DFT results

With r2SCAN, we obtain for the tetragonal Cu2GaAlSe4 (103) surface (I-42m, no. 121) (top layer half a layer of Cu, then Se and Ga, from the bulk band edges) an electron affinity of 4.30 eV.
With HSE06, we obtain for the cubic PbSe2 (110) surface (Pa-3, no. 205) (top layer PbSe2 (out of Pb2Se2), then Se, from the bulk band edges) an electron affinity of 3.42 eV.